Computed values

With DFT-HSE06, we obtain for amorphous Ga-Zn-O (Ga:Zn = 1:1) containing one interstitial N2 molecule (Fermi level at the conduction band minimum, against N2 gas) (remark: a learned potential made the glass; not checked against measurements; without dispersion) a s.d. of the q = 0 defect formation energy (DFE) among sites next to voids of 0.30 eV.